First-principles data

Q: What does PBEsol on HSE06 geometries give for the W-H pair (W_Hf–H_i) in monoclinic hafnium(IV) oxide [P21/c] (charge 0, spin 1/2, about C1 symmetry, nucleus: W with 1 H at 1.64 Å and 7 O at 2.01 to 2.23 Å, part of the defect and with the most spin) (remark: transition-metal guests' couplings missed their lab check; the orbital term is left out, and may be large; the isotropic part lacks core polarization)?
A: The ¹⁸³W anisotropic HFCC (A∥ − A_iso)/2 is -31.6 MHz.